Computed values

| Compound | Space group | Case | Functional | Result |
|---|---|---|---|---|
| hexagonal Mo1 Ta1 Te4 | No. 187 | V(Ta)^{×} center, 24-atom host supercell, chemical potentials taken from the elemental phases | rev-vdW-DF2 | E_form 1.9 eV |
| monoclinic C1 Ge1 Si6 Sn4 | No. 5 | - | PET-OMAD-S (machine-learned potential) | bulk modulus K 74 GPa |